First-principles data

| compound | space group | functional | interband contribution to ε_2 at 0.5 eV | interband contribution to ε_2 at 0.75 eV | interband contribution to ε_2 at 1 eV | interband contribution to ε_2 at 1.25 eV | interband contribution to ε_2 at 1.5 eV | interband contribution to ε_2 at 2 eV |
|---|---|---|---|---|---|---|---|---|
| cubic Ta6RuGa | Pm-3, #200 | DFT-r2SCAN | 81 | 59 | 47 | 47 | 50 | 39 |